Relaxed structures from a DFT study of these cases:
- an O vacancy with added 2 F near the interface of SiO2 on the polar faces of 4H-SiC
- an O vacancy near the interface of SiO2 on the polar faces of 4H-SiC

They can include metastable forms and reference structures, such as a clean host or a free molecule. Learned potentials proposed many of the starting structures, and made any amorphous part.

A periodic cell (C91F2H8O62Si120, charge +2), relaxed in r2SCAN:
283
Lattice="11.0972 0 0 -0.4268 11.089 0 -0.8096 0.6209 25.9901" pbc="T T T"
C 4.053 4.641 0.5
C 4.923 1.639 0.638
C 3.161 7.628 0.62
C 7.951 1.045 0.73
C 0.962 5.306 0.721
C 6.149 6.867 0.695
C 8.264 9.034 0.689
C 2.308 10.563 0.749
C 10.841 0.117 0.752
C 1.876 2.387 0.752
C 10.003 3.055 0.778
C 7.023 3.893 0.774
C 9.173 6.071 0.809
C 0.172 8.293 0.797
C 5.296 9.819 0.773
Si 3.617 2.903 1.219
Si 2.744 5.857 1.157
Si 6.585 2.178 1.336
Si 5.729 5.134 1.282
Si 7.843 7.327 1.338
Si 4.868 8.088 1.319
Si 1.886 8.821 1.328
Si 7.024 10.325 1.258
Si 4.024 11.046 1.345
Si 1.449 0.665 1.363
Si 0.594 3.583 1.37
Si 8.728 4.321 1.38
Si -0.236 6.589 1.425
Si 9.971 9.505 1.361
Si 9.624 1.369 1.483
C 2.74 5.845 3.125
C 6.584 2.153 3.233
C 3.609 2.901 3.158
C 5.719 5.113 3.193
C 7.865 7.321 3.231
C 4.869 8.073 3.213
C 1.894 8.806 3.226
C 7.023 10.313 3.19
C 4.025 11.037 3.234
C 1.456 0.671 3.253
C 9.59 1.391 3.326
C 0.606 3.611 3.258
C 8.725 4.358 3.262
C -0.234 6.573 3.286
C 9.987 9.524 3.253
Si 6.16 0.432 3.849
Si 3.174 1.179 3.838
Si 5.3 3.389 3.83
Si 2.327 4.126 3.808
Si 7.428 5.596 3.845
Si 4.439 6.341 3.812
Si 1.484 7.073 3.838
Si 6.582 8.572 3.825
Si 3.596 9.307 3.848
Si 0.198 1.897 3.907
Si 8.287 2.635 3.88
Si 10.433 4.845 3.882
Si 9.57 7.806 3.876
Si 0.607 10.027 3.862
Si 8.715 10.755 3.887
C 5.302 3.381 5.744
C 2.326 4.123 5.735
C 4.445 6.34 5.731
C 1.477 7.072 5.748
C 6.582 8.563 5.74
C 6.16 0.42 5.756
C 3.172 1.171 5.752
C 0.188 1.898 5.795
C 8.285 2.634 5.776
C 10.428 4.85 5.776
C 7.432 5.596 5.752
C 9.572 7.808 5.772
C 3.597 9.302 5.753
C 0.609 10.028 5.768
C 8.713 10.761 5.782
Si 1.47 0.666 6.383
Si 9.568 1.402 6.383
Si 6.574 2.142 6.373
Si 3.599 2.89 6.365
Si 0.621 3.626 6.375
Si 8.714 4.362 6.369
Si 5.721 5.107 6.356
Si 2.75 5.844 6.363
Si -0.234 6.578 6.366
Si 7.857 7.325 6.36
Si 4.874 8.066 6.356
Si 1.897 8.798 6.37
Si 9.998 9.535 6.383
Si 7.004 10.278 6.383
Si 4.025 11.024 6.371
C 1.466 0.666 8.287
C 9.565 1.404 8.28
C 6.572 2.135 8.281
C 3.599 2.883 8.275
C 0.618 3.625 8.28
C 8.716 4.359 8.272
C 5.722 5.104 8.265
C 2.747 5.842 8.273
C -0.236 6.58 8.268
C 7.857 7.325 8.26
C 4.875 8.064 8.264
C 1.897 8.796 8.274
C 9.997 9.54 8.281
C 7.003 10.278 8.289
C 4.023 11.018 8.28
Si 7.861 0.912 8.908
Si 4.865 1.646 8.918
Si 1.899 2.393 8.895
Si 10.006 3.122 8.877
Si 6.997 3.861 8.865
Si 4.016 4.605 8.894
Si 1.046 5.349 8.89
Si 9.141 6.096 8.854
Si 6.149 6.834 8.88
Si 3.178 7.566 8.901
Si 0.187 8.31 8.877
Si 8.285 9.047 8.895
Si 5.295 9.783 8.911
Si 2.322 10.521 8.9
Si -0.676 11.268 8.896
C 7.865 0.914 10.83
C 1.905 2.392 10.811
C 10.007 3.121 10.802
C 6.994 3.85 10.769
C 4.012 4.602 10.806
C 1.047 5.345 10.818
C 9.14 6.089 10.758
C 6.15 6.83 10.787
C 3.182 7.566 10.82
C 0.185 8.313 10.777
C 8.284 9.045 10.806
C 5.295 9.782 10.831
C 2.315 10.522 10.799
C -0.682 11.275 10.803
C 4.857 1.64 10.854
Si 8.697 4.356 11.274
Si -0.246 6.595 11.337
Si 1.461 0.665 11.4
Si 9.569 1.404 11.448
Si 6.569 2.13 11.426
Si 0.631 3.604 11.389
Si 5.724 5.099 11.359
Si 7.854 7.315 11.384
Si 1.893 8.802 11.408
Si 9.999 9.544 11.395
Si 7 10.274 11.444
Si 3.594 2.895 11.478
Si 2.765 5.848 11.452
Si 4.887 8.061 11.464
Si 4.004 10.989 11.48
C 8.817 4.366 13.182
C 5.749 5.071 13.224
C 1.459 0.675 13.258
C 6.562 2.134 13.344
C -0.237 6.601 13.275
C 7.877 7.294 13.3
C 1.875 8.804 13.28
C 10.01 9.546 13.271
C 7.005 10.281 13.344
C 3.587 2.91 13.434
C 0.649 3.589 13.39
C 2.784 5.861 13.375
C 4.912 8.051 13.414
C 3.993 10.966 13.425
C 9.576 1.423 13.453
Si -0.585 4.871 13.524
Si 7.428 5.562 13.765
Si 8.244 2.658 13.873
Si 1.467 7.108 13.92
Si 9.581 7.826 13.871
Si 0.62 10.043 13.889
Si 6.13 0.396 13.991
Si 3.144 1.152 13.959
Si 0.223 1.845 14.014
Si 5.323 3.397 13.956
Si 4.535 6.308 13.957
Si 6.63 8.553 13.994
Si 3.537 9.19 14.05
Si 8.72 10.741 13.951
Si 2.313 4.185 14.062
C 8.291 4.275 14.819
H 1.22 7.142 15.355
O 9.509 7.922 15.496
O 0.702 10.218 15.525
O 6.088 0.47 15.613
O 2.92 1.119 15.584
O 5.483 3.597 15.568
H 9.059 4.536 15.56
O 4.852 6.124 15.566
O 6.976 8.575 15.617
O 3.278 8.773 15.619
O 8.749 10.507 15.574
O 0.41 1.65 15.661
O 2.01 4.427 15.663
Si 1.537 0.544 16.245
Si 8.476 9.012 16.17
Si 5.201 4.857 16.554
Si 2.401 5.068 17.128
O 2.429 6.676 17.084
Si 3.035 8.188 17.146
Si 5.158 11.454 17.136
H -0.548 1.756 17.199
F 7.769 1.989 17.156
F 3.749 10.706 17.209
O 3.89 4.525 17.426
O 6.309 5.163 17.677
O 8.764 8.99 17.723
O 5.2 1.796 17.759
O 4.504 8.131 17.811
O 1.215 11.467 17.83
O 6.08 10.366 17.916
O 10.138 1.522 18.041
O 1.968 8.992 18.062
O 1.498 4.491 18.329
Si 8.755 2.241 18.385
O 8.887 3.856 18.452
O 9.044 6.534 18.68
Si 5.566 8.99 18.673
Si 1.453 10.264 18.94
O 6.792 7.995 18.997
Si 8.41 8.002 18.956
Si 4.644 2.284 19.215
O 3.054 2.589 19.307
Si 5.957 5.068 19.313
Si 8.823 5.127 19.466
O 8.138 1.557 19.707
O 5.47 3.573 19.666
Si 1.914 3.666 19.69
H 4.955 6.048 19.713
O 0.033 10.015 19.652
O 4.865 9.457 20.034
O 7.348 5.25 20.115
O 2.514 10.592 20.137
O 5.01 1.06 20.18
O 0.573 2.945 20.246
O 8.997 8.622 20.305
O 9.916 4.898 20.618
Si 4.058 10.705 20.659
Si 10.059 9.725 20.829
O 2.434 4.675 20.873
Si 8.631 1.222 21.229
Si -0.479 3.605 21.311
O 9.215 11.041 21.253
O 9.492 2.524 21.695
O 1.039 6.725 21.75
O 7.308 0.971 22.145
O -0.267 9.056 22.085
Si 1.654 5.28 22.175
O 4.493 10.691 22.215
O 0.433 4.227 22.516
Si 0.175 7.66 22.755
Si 5.61 11.546 23.045
O 9.952 6.807 23.196
O 2.539 5.555 23.501
O 5.214 1.59 23.819
O 1.122 7.937 24.046
O 8.824 4.469 24.094
O 4.083 3.711 24.213
O 9.751 2.038 24.3
O 5.086 5.991 24.314
O 3.926 8.18 24.263
O 6.667 8.257 24.272
O 2.388 10.123 24.33
O 8.708 10.378 24.322
O 6.169 10.673 24.27
O -0.007 11.246 24.323
O 2.613 1.589 24.359
Si 9.58 5.887 24.465
Si 3.676 5.191 24.599
Si 4.064 2.215 24.738
Si 5.315 7.519 24.812
Si 2.432 8.566 24.756
Si 7.309 9.682 24.818
Si 1.493 11.324 24.892
Si 9.625 11.633 24.872
Si 8.788 3.129 25.034
O 7.437 2.145 25.323
O -0.103 5.673 25.282
O 8.538 6.772 25.352
H 0.985 3.02 25.646
H 6.246 4.503 25.669
H -0.658 8.864 25.691
H 4.456 10.45 25.67

A periodic cell (C91F2H8O62Si120), relaxed in HSE06:
283
Lattice="11.0972 0 0 -0.4268 11.089 0 -0.8096 0.6209 25.9901" pbc="T T T"
C 4.059 4.637 0.515
C 3.165 7.626 0.637
C 7.963 1.049 0.742
C 4.935 1.635 0.655
C 0.967 5.302 0.734
C 6.153 6.865 0.714
C 8.269 9.037 0.705
C 10.85 0.116 0.776
C 1.886 2.383 0.772
C 10.014 3.053 0.802
C 7.031 3.892 0.79
C 9.181 6.07 0.815
C 0.18 8.292 0.815
C 5.305 9.819 0.788
C 2.317 10.562 0.771
Si 3.627 2.899 1.242
Si 2.75 5.853 1.182
Si 5.735 5.131 1.304
Si 4.873 8.088 1.34
Si 7.032 10.329 1.282
Si 1.458 0.663 1.392
Si 6.596 2.177 1.362
Si 0.606 3.58 1.397
Si 8.736 4.322 1.401
Si -0.228 6.586 1.447
Si 7.851 7.326 1.355
Si 1.892 8.82 1.354
Si 9.978 9.502 1.384
Si 4.034 11.045 1.369
Si 9.632 1.367 1.509
C 2.748 5.842 3.132
C 6.592 2.151 3.245
C 3.619 2.897 3.169
C 5.725 5.111 3.203
C 7.873 7.32 3.238
C 4.874 8.072 3.223
C 1.903 8.805 3.24
C 7.031 10.313 3.198
C 4.033 11.035 3.247
C 1.466 0.667 3.269
C 9.6 1.387 3.342
C 0.618 3.608 3.272
C 8.733 4.357 3.271
C -0.224 6.571 3.298
C 9.996 9.521 3.265
Si 5.307 3.386 3.849
Si 2.34 4.124 3.827
Si 4.445 6.341 3.828
Si 6.589 8.571 3.84
Si 6.168 0.428 3.867
Si 3.183 1.178 3.862
Si 0.209 1.894 3.928
Si 8.296 2.632 3.896
Si 10.443 4.843 3.898
Si 7.435 5.595 3.859
Si 1.495 7.071 3.857
Si 9.578 7.803 3.893
Si 3.604 9.306 3.87
Si 0.616 10.025 3.885
Si 8.723 10.749 3.905
C 5.31 3.378 5.747
C 2.341 4.122 5.737
C 7.439 5.594 5.748
C 4.45 6.341 5.731
C 6.586 8.563 5.738
C 6.166 0.414 5.757
C 3.182 1.17 5.763
C 0.198 1.894 5.8
C 8.293 2.629 5.775
C 10.44 4.846 5.774
C 1.491 7.07 5.75
C 9.581 7.804 5.773
C 3.604 9.301 5.763
C 0.618 10.026 5.778
C 8.72 10.751 5.783
Si 1.479 0.665 6.406
Si 9.575 1.392 6.388
Si 6.582 2.134 6.38
Si 3.61 2.889 6.39
Si 0.638 3.626 6.383
Si 8.724 4.358 6.375
Si 5.726 5.108 6.362
Si 2.76 5.841 6.385
Si -0.219 6.575 6.373
Si 7.861 7.325 6.364
Si 4.881 8.064 6.373
Si 1.904 8.795 6.392
Si 10.007 9.528 6.401
Si 7.011 10.274 6.399
Si 4.034 11.023 6.393
C 5.723 5.108 8.243
C -0.215 6.577 8.247
C 7.858 7.33 8.238
C 1.476 0.666 8.294
C 9.572 1.387 8.258
C 6.576 2.122 8.261
C 3.611 2.881 8.287
C 0.642 3.625 8.259
C 8.727 4.354 8.251
C 2.756 5.838 8.28
C 4.883 8.06 8.267
C 1.904 8.793 8.281
C 10.007 9.531 8.283
C 7.009 10.276 8.289
C 4.031 11.016 8.289
Si 10.037 3.102 8.849
Si 6.987 3.853 8.837
Si 9.158 6.112 8.826
Si 7.87 0.914 8.917
Si 4.879 1.646 8.943
Si 1.906 2.398 8.924
Si 4.03 4.605 8.918
Si 1.05 5.343 8.914
Si 6.161 6.827 8.889
Si 3.186 7.56 8.918
Si 0.193 8.296 8.901
Si 8.292 9.043 8.905
Si 5.304 9.78 8.926
Si 2.329 10.518 8.918
Si -0.669 11.262 8.907
C 10.048 3.088 10.707
C 6.977 3.84 10.686
C 9.157 6.115 10.672
C 7.872 0.916 10.825
C 1.903 2.405 10.826
C 4.034 4.605 10.821
C 1.048 5.337 10.823
C 6.162 6.824 10.783
C 3.189 7.559 10.822
C 0.187 8.288 10.787
C 8.288 9.041 10.799
C 5.303 9.776 10.832
C 2.322 10.517 10.805
C -0.675 11.269 10.796
C 4.875 1.64 10.871
Si 8.726 4.348 11.091
Si 1.465 0.671 11.402
Si 5.767 5.087 11.389
Si -0.264 6.555 11.398
Si 7.877 7.293 11.389
Si 1.89 8.789 11.413
Si 10.008 9.537 11.394
Si 7.013 10.276 11.444
Si 9.581 1.421 11.451
Si 6.6 2.155 11.453
Si 3.598 2.897 11.494
Si 0.599 3.615 11.457
Si 2.762 5.836 11.461
Si 4.898 8.049 11.467
Si 4.015 10.988 11.49
C 8.732 4.329 12.813
C 1.466 0.672 13.255
C 5.815 5.072 13.266
C -0.294 6.524 13.297
C 7.895 7.262 13.285
C 1.865 8.779 13.281
C 10.011 9.552 13.262
C 7.011 10.276 13.335
C 9.574 1.448 13.421
C 6.614 2.163 13.385
C 3.581 2.917 13.443
C 0.559 3.617 13.411
C 2.782 5.849 13.369
C 4.918 8.038 13.406
C 4.005 10.963 13.426
Si 10.187 4.784 13.842
Si 7.633 5.428 13.79
Si 9.589 7.809 13.849
Si 3.146 1.153 13.946
Si 8.348 2.873 13.873
Si 4.558 6.282 13.943
Si 1.411 7.058 13.9
Si 0.618 10.037 13.87
Si 8.725 10.773 13.924
Si 6.158 0.421 13.981
Si 0.212 1.863 13.988
Si 5.346 3.406 13.953
Si 2.246 4.181 14.041
Si 6.659 8.52 13.961
Si 3.538 9.173 14.033
C 8.715 4.401 15.128
H 1.239 7.12 15.346
O 9.525 7.948 15.478
O 0.705 10.203 15.51
O 6.082 0.463 15.613
O 2.914 1.109 15.575
O 0.394 1.627 15.649
O 5.513 3.611 15.577
O 4.818 6.129 15.57
O 6.983 8.573 15.593
O 3.29 8.781 15.618
O 8.742 10.52 15.553
O 2.009 4.433 15.662
Si 8.48 9.017 16.124
Si 1.523 0.537 16.209
H 8.699 4.444 16.213
Si 5.196 4.87 16.537
H 10.504 1.756 17.11
Si 2.407 5.077 17.103
O 2.432 6.684 17.098
Si 3.035 8.193 17.126
Si 5.145 11.458 17.119
F 7.735 1.992 17.22
F 3.743 10.706 17.219
O 3.891 4.53 17.425
O 6.285 5.189 17.687
O 8.744 8.981 17.692
O 5.173 1.788 17.764
O 4.491 8.149 17.829
O 1.204 11.454 17.804
O 6.063 10.386 17.927
O 10.153 1.589 17.996
O 1.97 8.986 18.064
O 1.513 4.523 18.331
Si 8.764 2.248 18.395
O 8.854 3.856 18.534
O 9.021 6.54 18.727
Si 5.555 9.011 18.671
Si 8.396 8.022 18.935
Si 1.461 10.269 18.913
O 6.782 8.023 19.015
Si 4.624 2.296 19.204
O 3.036 2.596 19.317
Si 5.919 5.082 19.303
Si 8.777 5.142 19.513
O 8.197 1.528 19.723
O 5.448 3.582 19.662
Si 1.909 3.691 19.676
H 4.912 6.051 19.72
O 0.055 10.027 19.666
O 4.871 9.479 20.044
O 7.295 5.272 20.137
O 2.519 10.604 20.119
O 4.993 1.091 20.196
O 0.555 2.996 20.234
O 8.996 8.656 20.276
Si 4.056 10.726 20.649
O 9.858 4.91 20.681
Si 10.073 9.723 20.822
O 2.44 4.673 20.882
Si 8.662 1.211 21.244
Si -0.489 3.62 21.318
O 9.245 11.032 21.295
O 9.517 2.511 21.72
O 1.053 6.712 21.771
O -0.269 9.025 22.076
O 7.327 0.969 22.15
Si 1.667 5.265 22.184
O 4.495 10.714 22.209
O 0.441 4.223 22.52
Si 0.185 7.648 22.765
Si 5.62 11.55 23.039
O 9.969 6.797 23.225
O 2.549 5.528 23.514
O 5.231 1.587 23.835
O 1.136 7.938 24.05
O 8.836 4.464 24.128
O 4.106 3.706 24.238
O 9.755 2.035 24.332
O 5.084 5.996 24.332
O 3.929 8.181 24.287
O 6.668 8.259 24.303
O 6.181 10.668 24.258
O 2.633 1.582 24.381
O 2.385 10.12 24.354
O 8.716 10.381 24.355
O 0.002 11.257 24.351
Si 9.591 5.881 24.493
Si 3.683 5.183 24.62
Si 4.083 2.209 24.759
Si 5.315 7.52 24.838
Si 2.435 8.566 24.778
Si 7.311 9.687 24.838
Si 1.502 11.326 24.92
Si 9.634 11.634 24.904
Si 8.798 3.124 25.069
O -0.099 5.675 25.312
O 7.449 2.146 25.357
O 8.549 6.764 25.373
H 0.994 3.012 25.668
H 6.252 4.501 25.686
H -0.648 8.866 25.711
H 4.467 10.451 25.685
